Compound & Space group & Case & Functional & Remark & Energy of substitution [eV] \\
\hline
InAlS3 & R32 & Zn substituting for Al, 1 in 6 & GGA-PBEsol & - & 2.4 \\
HfPtSe$_4$ (hafnium platinum selenide) & P$\bar{3}$m1 & substitutional phosphorus on the selenium site (PSe) (next to 3 Pt), on 1 of 16 sublattice sites & PET-OMAD-S (machine-learned potential) & doubtful: it includes the strain energy of another functional's geometry & 0.6 \\
hexagonal Li3P & P63/mmc & Sn substituting for P, under +2% of biaxial strain in the (0001) plane, 1 in 18 & MACE-MPA-0 (machine-learned potential) & - & 2.0 \\
HfSn$_3$O$_8$ (hafnium tin oxide) & Pmmm & substitutional gallium on the tin site (GaSn) (site 2 of 3), on 1 of 6 sublattice sites & r²SCAN & - & 2.0 \\